Computed values

gas-phase dissociative electron attachment e⁻ + GaH2(NMe3) → GaH(NMe3) + H⁻ | CCSD(T)//ωB97X-D3(BJ) (remark: not checked against measurements) | 0 K thermochemical threshold energy 1.30 eV
the gas-phase ion-pair formation e⁻ + As(OMe)2 → As(OMe)⁻ + OCH3⁺ (rearranged) + e⁻ | r2SCAN-D4//ωB97X-D3(BJ) (remark: not checked against measurements) | 0 K thermochemical threshold energy 9.46 eV